Computed values

Formula & Symmetry & System & Method & Remark & Result \\
\hline
pyrochlore-type Zr2La2O7 & - & - & HSE06 & - & calculated band gap 5.60 eV \\
CuNaTe & I41md & - & r2SCAN & - & density 4.84 g/cm³; energy above competing phases 70 meV/atom; cohesive energy 2.96 eV/atom \\
InCdCs2OF5 & I4mm & - & r2SCAN+rVV10 & - & volume 17.1 Å³ per atom \\
stillwellite-type BaBAsO5 & - & - & r2SCAN & - & electronic permittivity by r2SCAN 2.94 \\
Nb2Ba2O5N & P4/mmm & - & PBEsol & - & net magnetic moment 0.00 μB per atom \\
Pt2Ti5C4 & R-3m & - & r2SCAN & - & formation energy -0.92 eV per atom \\
Ca2RuCl6 & C2/m & - & r2SCAN & - & density 2.82 g/cm³; energy above competing phases 86 meV/atom; cohesive energy 4.00 eV/atom \\
chalcopyrite MgGeAs2 & - & - & r2SCAN & - & shear modulus 29 GPa; Young's modulus 76 GPa \\
In2Mg9O12 & C2/m & - & HSE06 & - & calculated band gap 4.91 eV \\
Ag3NbO4 & P-1 & - & r2SCAN & - & bulk modulus 59 GPa \\
Li7Be4Mo9Si14N36 & Cm & - & r2SCAN+rVV10 & - & formation energy -1.18 eV per atom \\
BiScO3 & C2/c & - & r2SCAN & - & bulk modulus 97 GPa \\
Y5Ru3 & P63/mcm & (0001) surface & r2SCAN & on (0001), C next to Ru and Y, H to Ru & barrier to splitting gaseous CH4 in r2SCAN 0.26 eV; barrier to splitting adsorbed CH4 in r2SCAN 0.46 eV; transition-state energy for splitting CH4 in r2SCAN 0.26 eV \\
NaZn5V5O21S & P1 & - & r2SCANh & - & calculated band gap 3.75 eV \\
Ga3In8Pd2Ni26MgN8 (1 0 0) surface & Pm & no spin & r2SCAN & - & surface energy 1.18 J/m² \\
Ti5Ge4 & P63/mcm & - & r2SCAN & - & density 6.24 g/cm³; cohesive energy 5.04 eV/atom; states at Fermi level 0.534 per eV per atom \\